formula  symmetry  system  theory  remark  result
wurtzite AlN with Hf on 6.25% of the cation sites and compensating vacancies on 2.08% of the cation sites  -  (0001) film at 0% biaxial strain, one quasi-random Al44Hf3N48 cell, lowest unconstrained path found for polarization reversal in 48 formula units  r2SCAN+rVV10  -  V‡ per cation site 21.61 Å³; c/a at the transition state 1.615; calculated Eg (at the transition state) 3.07 eV
AlN  -  C_Al, total magnetization (μB): 0 for q = -1, 1 for q = -2, metastable minimum for q = -1  r2SCAN  it has rearranged away from the named sites; one charge is never the lowest (negative U); such energies were too low in their lab check  vertical photoionization energy for electron emission from charge state -2 2.01 eV; vertical emission energy for recombination of a valence band hole with the defect in charge state -2 2.89 eV
CH₃ on Ru(101̄5) precovered with 1.8 ethylbenzene molecules per nm²  -  1.69 nm² cell, PhEt: ethylbenzene  optB88-vdW//rev-vdW-DF2  the same calculation in rev-vdW-DF2 missed its lab check on clean surfaces; the clean surface's cell may differ in width  weakening of adsorption relative to the clean surface (positive if weaker) 0.23 eV
monoclinic ZrO₂  No. 14  Nᵢ, total magnetization (μB): 0 for q = +1, 1 for q = 0, metastable minimum for q = +1  DD-r2SCAN  a lower electronic state was found; one charge is never the lowest (negative U); the host also self-traps holes; such values missed their lab check  vertical emission energy for recombination of a valence band hole with the defect in charge state 0 0.58 eV